Simulation summary

Q: What does GGA-PBEsol give for AlBAs$_2$ in P-4m2 ((001)-plane biaxial strain: +0.5%)?
A: The elastic strain energy is 0.468 meV per atom and the average in-plane stress (σ$_{xx}$ + σ$_{yy}$)/2 (tensile > 0) is 0.841 GPa.